Computed values

Compound & Symmetry & System & Method & Directional harmonic mean hole mass ⟨1/m$_h$*⟩⁻¹ [m0] & Elastic strain energy [meV/atom] & Average in-plane stress (tensile positive) [GPa] \\
\hline
Bi$_2$Cl$_8$Hg$_3$S$_2$ & No. 12 & (100) in-plane biaxial strain of -0.8% & r2SCAN+D3(BJ) & 1.686 & 0.691 & -0.411 \\